LDA run on Hf1 Li2 O3 in #12, biaxial ε_∥ = +2%, (001) plane finished: static dielectric constant κ = 19.4
PBEsol run on ordered NaCl0.8Br0.2 in #139 finished: static dielectric constant κ = 6.4
PBE run on wurtzite ZnO (remark: doubtful) finished: static dielectric constant κ = 11.0 [lab value: static permittivity 9.26]
PBEsol run on Al1 In2 N5 Sc2 in #8 finished: static dielectric constant κ = 43.4
PBE run on vaterite CaCO3 (Ama2 model), under 5 GPa pressure finished: static dielectric constant κ = 8.2 [lab value: CaCO3 (calcite, R-3c) at ambient pressure: static permittivity 8 (typical rounded value, at MHz to GHz)]
PBEsol run on O3-NaRhO2 finished: static dielectric constant κ = 10.3
PBEsol run on B1 N2 Sc1 in #156 finished: static dielectric constant κ = 35.9
PBEsol run on HfO2 in P42/nmc, +1.5% shear strain between [001] and [100] finished: static dielectric constant κ = 59.4 [lab value: unstrained HfO2 (phase not stated): static permittivity 24]
PBE run on CdZn2Te3 in P3m1, -2% uniaxial strain along [1-100] (remark: doubtful) finished: static dielectric constant κ = 12.4
PBE run on Ca1 Se1 in #225, in the CaS lattice finished: static dielectric constant κ = 10.5 [lab value: unstrained Ca1 Se1 (Fm-3m): static permittivity 7.8]
PBEsol run on ScCdInO4 in R3m, at 7.5 GPa finished: static dielectric constant κ = 12.2
PBEsol run on eitelite Na2MgC2O6 finished: static dielectric constant κ = 7.1
PBEsol run on InGaAl2N4 in Pm, +0.75% uniaxial strain along [100] finished: static dielectric constant κ = 10.2
PBE run on KBBF (KBe2BO3F2), -2.25% biaxial strain in (0001), no Poisson relaxation finished: static dielectric constant κ = 5.1
PBEsol run on rock-salt CsCl in #225, +1% uniaxial strain parallel to [110] finished: static dielectric constant κ = 6.1 [lab value: unstrained CsCl (Pm-3m): static permittivity 7.2 (table mostly at 300 K)]
PBE run on Br1 Tl1 in #216 finished: static dielectric constant κ = 6.7 [lab value: Br1 Tl1 (Pm-3m): static permittivity 29.8 (table mostly at 300 K)]
PBE run on InScO3 in R32 finished: static dielectric constant κ = 17.6
PBEsol run on sphalerite ZnSe, biaxial ε_∥ = +1%, (001) plane (remark: doubtful) finished: static dielectric constant κ = 10.5 [lab value: unstrained ZnSe (zincblende, F-43m): static permittivity 9.2]
PBE run on Mg1 O3 Si1 in #161, biaxial ε_∥ = +2.4%, (0001) plane finished: static dielectric constant κ = 16.8 [lab value: unstrained Mg1 O3 Si1 (phase not stated): static permittivity 6 (ceramic, at 1 MHz)]
r2SCAN run on zinc-blende InP in #216 (remark: doubtful) finished: static dielectric constant κ = 12.7 [lab value: static permittivity 12.4 (cubic)]
LDA run on Hf2 O8 Si1 Sn1 in #119 finished: static dielectric constant κ = 32.1
PBE run on In2AlP2As in P3m1 (remark: doubtful) finished: static dielectric constant κ = 14.0
PBEsol run on ordered Ge1.5Si1.5N4 in #174, biaxial ε_∥ = -1.2%, (0001) plane finished: static dielectric constant κ = 9.3
PBE run on cubic SrF2, biaxial ε_∥ = +0.5%, (110) plane finished: static dielectric constant κ = 8.0 [lab value: unstrained SrF2 (Fm-3m): static permittivity 6.5 (300 K, 500 Hz to 100 GHz)]